At the LC-ωPBE-D3(BJ)/SMD//B3LYP-D4 level, the aqueous cleavage of the Si-O bond of Si(OH)-O at a corner of the cage Si4O6, whose other corners bear H (a cluster model of SiO2) by F⁻ (3 further explicit waters, etchant at 1 mol/L, associative path) (remark: this method missed its lab check) shows a Gibbs free energy of the reactant complex relative to the separated reactants at 25 °C of 15.3 kJ mol⁻¹, a relative Gibbs energy of TS1 (Si-F formation, 25 °C, separated reactants taken as zero) of 39.9 kJ mol⁻¹, a Gibbs free energy change for forming the intermediate adduct from the separated reactants at 25 °C of 6.3 kJ mol⁻¹, a ΔG of TS2 vs. separated reactants (Si–O cleavage, 25 °C) of 13.0 kJ mol⁻¹ and a G_rel of the product complex (25 °C, reference: infinitely separated reactants) of -48.6 kJ mol⁻¹. At the LAK on r²SCAN geometries level, a Zn atom (bonded to 4 O; 3.13 Å from the defect) at an O vacancy holding two H (charge +2; as one H on metal and a hydroxyl; the missing O was bonded to 2 Ga and 1 Zn; nearest metals Ga at 1.8 Å, Ga at 1.9 Å, Zn at 2.1 Å, Ga at 2.5 Å and Ga at 3.7 Å) in In-Ga-Zn oxide (amorphous, 2:1:1 metal atomic ratio) (remark: such values missed their lab check; a learned potential made the glass) shows a QCC C_Q for Zn-67 of -28.3 MHz. According to PBEsol on HSE06 geometries, the complex formed by the H interstitial and a substitutional Ag impurity in diamond cubic Si (charge -1, spin 1/2, about Cs symmetry, nucleus: Si with 4 Si at 2.36 to 2.37 Å, 2.36 Å from the atom with the most spin, mean of 2 alike) (remark: not fully relaxed; the isotropic part lacks core polarization) has an A_iso(²⁹Si) of -13.1 MHz and an anisotropic ²⁹Si hyperfine constant b (A∥ = a + 2b) of -3.42 MHz. At the r²SCAN+rVV10 level, rutile TiO2 with 2 Ti replaced by Dy and 1 oxygen vacancy in a supercell of 8 formula units (lowest arrangement found, stress-free, space group Imm2) (remark: not checked against measurements) shows an average bond length dav of Ti of 1.904 angstrom, a minimum bond length around Ti of 1.763 angstrom, an effective coordination number (ECN) of titanium of 4.9, a largest Ti displacement magnitude u_max from ideal positions of 0.45 angstrom, an average bond length dav of Dy of 2.238 angstrom and a minimum bond length around Dy of 2.200 angstrom. At the ωB97M-V//ωB97X-D3(BJ) level, the formation of the MoO2I⁺/I⁻ ion pair in electron collisions with free MoO2I2 molecules (remark: not checked against measurements) shows a 0 K thermochemical threshold energy of 8.85 eV. At the rev-vdW-DF2 level, I-precovered Ir(111) (3.9 I per nm²) with adsorbed Ir(C2H4) (1.03 nm² cell) shows a shortest Ir(adsorbate)–Ir(surface) bond length of 2.50 angstrom, a longest Ir–C bond in the adsorbed species of 2.14 angstrom, a C-H bond length of the adsorbed species of 1.09 angstrom and an internal C-C bond length of the adsorbate of 1.43 angstrom. According to ωB97M-V//ωB97X-D3(BJ), the gas-phase dissociation ZrCl(OMe)2⁺ → ZrCl(OMe) + OCH3⁺ (rearranged) (remark: not checked against measurements; a ground state's spin is unsure) has a reaction energy for dissociation at 0 K of 5.90 eV. According to r²SCAN+rVV10, ZnO (wurtzite), Mg content 66.7% of cation sites ((0001) film at +2% biaxial strain, one quasi-random Mg32Zn16O48 cell) has a (Z*11 + Z*22)/2 of Mg, mean, with axis 3 along c of 1.84 e, a mean c-axis Born effective charge of Mg of 1.98 e, a (Z*11 + Z*22)/2 of Zn, mean, with axis 3 along c of 1.97 e, a mean c-axis Born effective charge of Zn of 2.00 e, a (Z*11 + Z*22)/2 of O, mean, with axis 3 along c of -1.89 e and a mean c-axis Born effective charge of O of -1.98 e. At the r²SCAN+rVV10 level, a C atom (bonded to O, and to O and Ga of the surface) of intact adsorbed CO on bare amorphous InGaZnO4 (coverage 0.86 per nm²) (remark: one small patch, and a learned potential made the glass; a bond of the surface opens) shows a length of the C–O bond of 1.20 angstrom, a r(C_ads–O_surf) of 1.34 angstrom, a r(C_ads–Ga_surf) of 2.03 angstrom and a height above the topmost non-hydrogen atom of the adsorbate-free surface of 0.1 angstrom. According to r²SCAN, interstitial O (O_i) diffusion in orthorhombic IrSi in Pnma (at the highest saddle for diffusion in three dimensions, O next to 1 Si and 1 Ir, host Si displaced off the lattice sites) has a d_min(O-Si) of 1.59 angstrom, a d_min(O-Ir) of 2.01 angstrom, an off-centre distance of oxygen from the closest ideal silicon site (vacated) of 0.86 angstrom and a jump length λ of the oxygen atom of 1.38 angstrom. At the HSE level, a Zr vacancy defect in monoclinic ZrHfO4 in Pc (polar orthorhombic phase, Hf and Zr in alternate (001) planes, charge -3, spin 1/2, about C1 symmetry, nucleus: Hf with 7 O at 2.01 to 2.28 Å, 2.12 Å from the atom with the most spin) (remark: this charge is never the stable one; the isotropic part lacks core polarization) shows an isotropic component of the ¹⁷⁷Hf hyperfine tensor of -22.7 MHz and an axial part (A∥ − A_iso)/2 of the ¹⁷⁷Hf hyperfine tensor of -0.69 MHz. At the DD-PBE0 on HSE06 geometries level, the F interstitial in quartz (SiO2) in P3221 (charge 0, spin 1/2, about C1 symmetry, nucleus: Si with 1 F at 1.62 Å and 4 O at 1.62 to 2.04 Å, 2.04 Å from the atom with the most spin) shows a net spin within the atom's Voronoi cell of -0.009 electrons. At the transition-state theory on r²SCAN+rVV10 level, a single Cu adatom at an A step (with a square microfacet), with Sn in every second site of its edge, of Cu(111) (remark: this method missed its lab check on barriers; the adatom is metastable, as it's lower once it enters or rearranges the surface; the added element's arrangement is assumed) shows a hop frequency per pathway for crossing the descending step at 25 °C of 58 s⁻¹, a hop frequency per pathway for crossing the descending step at 100 °C of 8100 s⁻¹, a hop frequency per pathway for crossing the descending step at 250 °C of 2.3e+06 s⁻¹ and a hop frequency per pathway for crossing the descending step at 400 °C of 5.2e+07 s⁻¹. According to rev-vdW-DF2, a bilayer van der Waals heterostructure of ZrS2 on GaSe in the antiparallel AbbA BaC configuration (sites lettered from the bottom, anions in capitals, strained to a common lattice) (remark: not checked against measurements) has an electrostatic potential step Δφ across the slab (vacuum above minus below) of -67.4 mV, a wavenumber of the rigid-layer shear mode of 12.9 cm-1 and a rigid-layer LBM frequency of 32.2 cm-1. According to r²SCAN with semicore states, an O atom (bonded to 4 In at 2.15 to 2.24 Å) in amorphous In-Ga-Zn oxide (In:Ga:Zn = 10:1:1) (defect-free, quenched sample 3) (remark: such values missed their lab check; a learned potential made the glass) has a ¹⁷O QCC (C_Q) of 2.47 MHz. At the ωB97M-V//ωB97X-D3(BJ) level, the gas-phase dissociative ionization e⁻ + HNEtMe → NEtMe + H⁺ + 2 e⁻ (parent molecule: ethylmethylamine) shows a 0 K thermochemical threshold energy of 17.36 eV. According to a collision-limit estimate on ωB97M-V//PBE0-D3(BJ), the gas-phase reaction Ta(NEt)(OtBu)3 → Ta(NEt)(OtBu)2 + OtBu (remark: not checked against measurements) has an upper bound on log10(k∞/s⁻¹) at 200 °C of -32.5, an upper bound on log10(k∞/s⁻¹) at 300 °C of -23.1 and an upper bound on log10(k∞/s⁻¹) at 400 °C of -16.5. According to CCSD(T)//ωB97X-D3(BJ), the reaction SiHF2Cl(g) + e⁻ → SiHF2⁺(g) + Cl(g) + 2e⁻ (remark: not checked against measurements) has a 0 K thermochemical threshold energy of 13.37 eV. At the LC-ωPBE-D3(BJ)/SMD//B3LYP-D4 with no outer waters level, the aqueous conversion of [Cu(CH4N2S)(H2O)3]⁺ (distorted tetrahedral, singlet, ligand bound by 1 S) to [Cu(CH4N2S)(H2O)]⁺ (linear, singlet, ligand bound by 1 S) (balanced by liquid water; ligand, in any protonation state: thiourea) (remark: not checked against measurements) shows a standard Gibbs energy change (ΔG°, 25 °C) of -10.5 kJ mol⁻¹. According to r²SCAN+rVV10, initially bare Rh(111), after adsorbing 16.1 H per nm² (0.75 nm² cell) (remark: from a provisional projection; r2SCAN+rVV10's magnetism here may be an artefact) has a mean ICOHP per H–Rh bond for H adsorbed in an fcc hollow and coordinated to 3 Rh of -1.63 eV and an average H-Rh bond order (ICOBI) for added H at an fcc hollow site bonded to 3 Rh of 0.24. According to r²SCAN, an unsupported (110) film with a thickness of 1.88 nm, made of cubic Nb in Im-3m (8 atomic layers, 300 K, current along [1-1-1]) (remark: not checked against measurements) has a conductance per unit width in the ballistic limit (Fermi energy shifted by -0.2 eV) of 35.8 G₀/nm, a conductance per unit width in the ballistic limit (Fermi energy shifted by -0.1 eV) of 34.3 G₀/nm, a conductance per unit width in the ballistic limit (Fermi energy shifted by +0.1 eV) of 32.8 G₀/nm and a conductance per unit width in the ballistic limit (Fermi energy shifted by +0.2 eV) of 31.6 G₀/nm. According to ωB97M-V//ωB97X-D3(BJ), Ru(O2CH)⁻(g) → Ru(g) + O2CH⁻(g) (remark: not checked against measurements; an atom's spin-orbit lowering may be too small) has a reaction energy for dissociation at 0 K of 1.47 eV. At the r²SCAN-D4//ωB97X-D3(BJ) level, gaseous SiCl2(NEtMe) (name: dichloro(ethylmethylamido)silicon) (remark: not checked against measurements) shows a first vertical ionization energy of 7.62 eV, an adiabatic ionisation energy of 6.68 eV, an electron affinity (vertical) of 0.95 eV, an adiabatic electron affinity EA_ad of 2.06 eV and an anion VDE of 3.01 eV. According to r²SCAN-D4//ωB97X-D3(BJ), the gas-phase dissociation SiCl(NHMe) → SiCl + NHMe (remark: not checked against measurements) has a bond dissociation energy (BDE) at 0 K of 4.07 eV. At the HSE06 ΔSCF on r²SCAN+rVV10 geometries level, an N atom (bonded to 2 C and Hf, and to Zr of the surface; one of 2 alike) of intact adsorbed Hf(NMe2)4 on clean m-ZrO2(-111) (coverage 0.75 per nm²) (remark: its lab check passed, but had no case like this) shows a N 1s binding energy (referenced to the vacuum level of the adsorbate-free surface, calibrated to one measured line) of 402.73 eV. At the HSE06 on r²SCAN+rVV10 geometries level, 3L WSe2 (AbA CaC AbA) (sites lettered from the bottom, anions in capitals, in an applied vertical field D/ε0, positive upward, atoms held fixed) (remark: not checked against measurements) shows an electronic polarizability per area α⊥/ε_0 (from the slope of the potential step versus applied field) of 16.50 angstrom. At the r²SCAN-D4//ωB97X-D3(BJ) level, gaseous BCl2(NHtBu) (name: (tert-butylamino)dichloroborane) (remark: not checked against measurements; the ion is at best metastable) shows an anion VDE of 1.24 eV. According to r²SCAN, an O atom (bonded to 3 In and 1 Ga; 3.62 Å from the defect) at interstitial H (charge -1; as a hydroxyl; nearest metals In at 2.6 Å, Zn at 2.7 Å, In at 2.7 Å, In at 2.7 Å and In at 2.8 Å) in In-Ga-Zn oxide (amorphous, 2:1:2 metal atomic ratio) (remark: not checked against measurements; a learned potential made the glass; it may ionize in a larger cell; metals trap two of the electrons, and in HSE06 such forms are almost never as stable as charge +1; includes a lasting rearrangement of the glass; without the cell's charged background, about 0.2 eV higher per unit of positive charge; with the core hole its sign may differ) has an initial-state O 1s core-level binding energy shift relative to the O average in the defect-free film of -0.22 eV and a ΔEB(O 1s, initial state) with respect to the same site in the defect-free cell of -0.10 eV. According to r²SCAN, interstitial N in 3C-SiC in F-43m (3C polytype, charge +2, C2v symmetry, local vibrational mode: the only one, mainly a stretch of C-N) has a kinetic energy distribution (KED) fraction for one carbon atom 1.27 Å from the defect's nitrogen of 0.53, a fraction of the mode's kinetic energy localized on the defect's N atom of 0.46 and an angle between ⟨100⟩ and the displacement of the defect N atom of 1 °. At the B2GP-PLYP-D3(BJ)//ωB97X-D3(BJ) level, dissociative electron attachment to gas-phase WO2F2 yielding O⁻ and WOF2 (remark: not checked against measurements) shows a 0 K thermochemical threshold energy of 5.85 eV. According to transition-state theory on HSE06-D3(BJ)//r²SCAN+rVV10 with a ωB97M-V cluster correction, the etch step (*Ge)GeCl3 + Cl(g) → *Ge• + GeCl4(g) (Cl• breaking the last Ge-Ge back bond; once the site has reacted with 2 Cl2) on Ge(100)-(2×1) passivated with one Cl per dimer atom (two per dimer) (1.28 nm² cell) (remark: r2SCAN+rVV10 missed its lab check on barriers; includes the strain of a crowded layer; semilocal DFT tends to lower or remove radicals' barriers; without the halogen atom's spin-orbit coupling) has a base-10 logarithm of the forward rate per unoccupied site in s⁻¹, from the gas at 1 Torr, 25 °C of -0.7, a base-10 logarithm of the forward rate per unoccupied site in s⁻¹, from the gas at 1 Torr, 250 °C of 1.4 and a base-10 logarithm of the forward rate per unoccupied site in s⁻¹, from the gas at 1 Torr, 600 °C of 2.5. According to B3LYP-D4/C-PCM, the fourth intermediate in the aqueous cleavage of the Si-N bond of Si(NH2)F2-N(SiH3)2 (a cluster model of silicon nitride) by H3PO4 (3 further explicit waters, etchant at 1 mol/L, associative path; at this point: adduct) has a distance between the central Si and the leaving N of 1.960 angstrom.